Computed values

Si₆GeC₅ in Pm, No. 6 by PET-OMat-S (machine-learned potential) -> energy of mixing from SiGe and SiC in the Pm structure -41.18 meV/atom
Si8GeC7 in Pm by PBE (remark: doubtful: the cell and its end members may not have kept one structure) -> energy of mixing from SiGe and SiC in the Pm structure 25.74 meV/atom